Calculated properties

formula & symmetry & case & method & remark & result & expt. \\
\hline
Cu2In2Sb & No. 12 & - & DFT (LDA) & - & density of states N(E) averaged over approximately EF ± 0.2 eV 0.347 states/eV per atom & - \\
In2PSb & Ima2 & - & PET-MAD-S 1.6 (machine-learned potential) & without LO-TO splitting & highest Γ-point phonon frequency 298 cm-1 & - \\
Pt2NiAl3 & No. 115 & Ga-for-Pt substitution, 1-in-8 replacement & DFT-HSE06 & doubtful: it includes the strain energy of another functional's geometry & substitutional energy 2.12 eV & - \\
AgInSe2 & No. 33 & - & optB86b-vdW & doubtful: the gap is so narrow that the bands may be crossed or inverted & theoretical band-gap energy 0.05 eV & AgInSe2 (chalcopyrite, I-42d): band gap 1.24 eV (direct) \\